| compound | system | functional | dTS(Si–C) of the bond cleaved in the reaction [angstrom] | lower limit on the imaginary-mode wavenumber at the TS [1/cm] | zero-point energy change from the reactant state to the transition state [eV] |
|---|---|---|---|---|---|
| TiN (100), bare | reaction SiC3H9* + Cl* → SiC2H6Cl* + CH3* at a full inhibitor layer of chlorotrimethylsilane (bound by SiMe3Cl → SiC3H9* + Cl*; 2.2 per nm²), 1.78 nm² supercell | r²SCAN+rVV10 | 2.73 | 199 | -0.07 |